Calculated properties

In26SbN27 [F-43m, cubic] was studied in r2SCANh, where its calculated density equals 6.90 g/cc and its ΔE vs. competing phases equals 53 meV per atom.

Within r2SCAN+rVV10, Y2MnS4 [Cmc21, orthorhombic] is found to have a calculated density of 4.02 g/cc, a ΔE vs. competing phases of 25 meV per atom and an atomisation energy per atom of 5.52 eV per atom. Experiment gives it a density of 3.94 g/cm³ (MnY2S4 type).

Within r2SCAN+rVV10, Cr2P (dichromium phosphide) [P-62m, hexagonal] is found to have a calculated density of 5.73 g/cc, a ΔE vs. competing phases of -17 meV per atom, an atomisation energy per atom of 4.09 eV per atom and a DOS at EF of 0.64 per eV per atom.

Within r²SCAN, Ti6InBi [Pm-3] is found to have a calculated density of 6.78 g/cc, a ΔE vs. competing phases of -1 meV per atom, an atomisation energy per atom of 4.29 eV per atom and a DOS at EF of 0.69 per eV per atom.

ordered Mg0.5Hg0.5Se [I-42d, tetragonal] was studied in r²SCAN, where its calculated density equals 5.71 g/cc, its ΔE vs. competing phases equals 17 meV per atom and its atomisation energy per atom equals 2.66 eV per atom.

Ba2La4CuPtO10 [Cmmm] was studied in r²SCAN, where its calculated density equals 7.43 g/cc, its ΔE vs. competing phases equals 1 meV per atom and its atomisation energy per atom equals 6.10 eV per atom.

Within r²SCAN, fluorite calcium fluoride is found to have a calculated density of 3.23 g/cc, a ΔE vs. competing phases of -1358 meV per atom and an atomisation energy per atom of 5.51 eV per atom. Experiment gives it a density of 3.18 g/cm³ (cubic, 293 K) and a cohesive energy of 370.6 kcal/mol (experimental atomization energy per formula unit).

CuRhTe4 [P2/m] was studied in r²SCAN, where its calculated density equals 7.28 g/cc, its ΔE vs. competing phases equals 7 meV per atom, its atomisation energy per atom equals 3.33 eV per atom and its DOS at EF equals 0.30 per eV per atom.

Within r²SCAN, LiCaSb [Pnma, orthorhombic] is found to have a calculated density of 3.80 g/cc, a ΔE vs. competing phases of -85 meV per atom and an atomisation energy per atom of 3.18 eV per atom.

Sr2NiGe3 [Fmmm, orthorhombic] was studied in r²SCAN, where its calculated density equals 5.31 g/cc, its ΔE vs. competing phases equals -14 meV per atom, its atomisation energy per atom equals 3.93 eV per atom and its DOS at EF equals 0.42 per eV per atom.

Within r²SCAN, NaMgAu5 [I-4m2] is found to have a calculated density of 12.97 g/cc, a ΔE vs. competing phases of 45 meV per atom, an atomisation energy per atom of 3.20 eV per atom and a DOS at EF of 0.24 per eV per atom.

LiBiS2 [R-3m, rhombohedral] was studied in r²SCAN, where its calculated density equals 5.40 g/cc, its ΔE vs. competing phases equals -5 meV per atom and its atomisation energy per atom equals 3.29 eV per atom.

Ba4Ag3In [Pm, monoclinic] was studied in r²SCAN, where its calculated density equals 5.48 g/cc, its ΔE vs. competing phases equals 22 meV per atom, its atomisation energy per atom equals 2.72 eV per atom and its DOS at EF equals 0.64 per eV per atom.

Mg3Mn5O4(BO3)4 [P1, triclinic] was studied in r2SCAN+U, where its calculated density equals 3.88 g/cc and its ΔE vs. competing phases equals -7 meV per atom.

Within r²SCAN, Zn3BeS4 [R3m] is found to have a calculated density of 3.78 g/cc, a ΔE vs. competing phases of 37 meV per atom and an atomisation energy per atom of 3.51 eV per atom.

Within r²SCAN, ScMnPt2 [Fm-3m] is found to have a calculated density of 12.40 g/cc, a ΔE vs. competing phases of 50 meV per atom, an atomisation energy per atom of 5.64 eV per atom and a DOS at EF of 0.46 per eV per atom.

Within r2SCAN+rVV10, LiNbO3-type magnesium metastannate is found to have a calculated density of 5.75 g/cc, a ΔE vs. competing phases of 0 meV per atom and an atomisation energy per atom of 5.15 eV per atom.

Within r²SCAN, ZrGa2 [Cmmm, orthorhombic] is found to have a calculated density of 7.21 g/cc, an atomisation energy per atom of 4.41 eV per atom and a DOS at EF of 0.306 per eV per atom.

Within r²SCAN, Cu2CdGeTeSe3 [Cm, monoclinic] is found to have a calculated density of 5.76 g/cc, a ΔE vs. competing phases of 17 meV per atom and an atomisation energy per atom of 3.18 eV per atom.

Within r²SCAN, CaYO(BO3) [Pnma, orthorhombic] is found to have a calculated density of 3.77 g/cc, a ΔE vs. competing phases of -8 meV per atom and an atomisation energy per atom of 6.76 eV per atom.

Within r2SCAN+rVV10, LaZn4Ga3 [P4/mmm, tetragonal] is found to have a calculated density of 6.93 g/cc, a ΔE vs. competing phases of 20 meV per atom, an atomisation energy per atom of 2.88 eV per atom and a DOS at EF of 0.23 per eV per atom.

Within r²SCAN, Ta6Cr3Co3C2 [Imm2] is found to have a calculated density of 12.91 g/cc, a ΔE vs. competing phases of 75 meV per atom, an atomisation energy per atom of 6.54 eV per atom and a DOS at EF of 0.72 per eV per atom.

Within r²SCAN, Zr3Pt4 [R-3, rhombohedral] is found to have a calculated density of 13.76 g/cc, a ΔE vs. competing phases of 33 meV per atom, an atomisation energy per atom of 6.83 eV per atom and a DOS at EF of 0.49 per eV per atom.

Pb3TiO6 [C2/m] was studied in r2SCAN+rVV10, where its calculated density equals 9.50 g/cc, its ΔE vs. competing phases equals 53 meV per atom and its atomisation energy per atom equals 4.96 eV per atom.

Within r2SCAN+rVV10, Ag2PbZnTe3S [Cm, monoclinic] is found to have a calculated density of 6.28 g/cc, a ΔE vs. competing phases of 196 meV per atom, an atomisation energy per atom of 2.91 eV per atom and a DOS at EF of 0.31 per eV per atom.

Within r2SCANh, ScPtAl [Pnma, orthorhombic] is found to have a calculated density of 8.50 g/cc and a ΔE vs. competing phases of -94 meV per atom.

Sc8C4N [C2/m, monoclinic] was studied in r²SCAN, where its calculated density equals 3.39 g/cc, its atomisation energy per atom equals 6.01 eV per atom and its DOS at EF equals 0.254 per eV per atom.

rhombohedral K2Sn2O3 was studied in r2SCAN+rVV10, where its calculated density equals 4.16 g/cc, its ΔE vs. competing phases equals 8 meV per atom and its atomisation energy per atom equals 4.10 eV per atom. Experiment gives it a density of 3.98 g/cm³ (rhombohedral).

Within r²SCAN, In2SnTe [P-4m2, tetragonal] is found to have a calculated density of 5.40 g/cc, a ΔE vs. competing phases of 17 meV per atom and an atomisation energy per atom of 2.81 eV per atom.

La8MnIr24Ga15 [Cmm2, orthorhombic] was studied in r²SCAN, where its calculated density equals 13.38 g/cc, its ΔE vs. competing phases equals 6 meV per atom, its atomisation energy per atom equals 5.91 eV per atom and its DOS at EF equals 0.59 per eV per atom.

Within GGA-PBEsol, CsCl-type LaIn is found to have a calculated density of 7.14 g/cc, a ΔE vs. competing phases of 12 meV per atom and a DOS at EF of 0.52 per eV per atom.

Within r2SCAN+rVV10, ordered Mg0.5Hg0.25Cd0.25S [Pc, monoclinic] is found to have a calculated density of 4.27 g/cc, a ΔE vs. competing phases of 40 meV per atom and an atomisation energy per atom of 3.32 eV per atom.